Simulation summary

GGA-PBEsol gives WMn2Ga in P4/mmm a volume per atom of 12.5 Å³ per atom.